At the PBEsol level, I substituting for Se in NaCrSe2 [R-3m] (1 in 14) shows a total magnetic moment per cell of 22 μB and a highest spin magnetic moment among all atomic sites of 2.954 μB. At the PBEsol level, the monoclinic RuAs4 (010) surface [P2_1/c, no. 14] (10.2-Å-thick slab) shows an E_vac − E_VBM of 4.83 eV. According to PBE, neutral antisite Br on the P sublattice (Br_P) in hexagonal TiRbPBr2 [P-6m2, no. 187] (35 atoms per supercell) has a mean density of states in a window of roughly ±0.4 eV centred on EF of 0.288 states/eV per atom. At the MS2 level, a sheet of NbSSe [R3m] (4 layers) shows a mean density of states in a window of roughly ±0.2 eV centred on EF of 0.869 states/eV per atom. According to WC, the trigonal In3Ni2 (0001) surface [P-3m1, no. 164] (15.9-Å-thick slab) has a mean density of states in a window of roughly ±0.2 eV centred on EF of 0.364 states/eV per atom. At the rev-vdW-DF2 level, a sheet of SnO [Pmn21] (1 layer) shows an average electron effective mass of 0.55 m0. According to r2SCAN+D3(BJ), the hexagonal antiperovskite Ba3NaN (11-20) surface (12.5-Å-thick slab) (remark: doubtful: it includes the strain energy of another functional's geometry) has a specific surface energy of 0.34 J/m2. At the PBE+D3(BJ) level, a neutral missing S atom (V_S) (site 4 of 4) in trigonal MoWS2Se2 [P3m1, no. 156] (36 atoms per supercell, pure elements as reference) shows an E_form of 3.64 eV.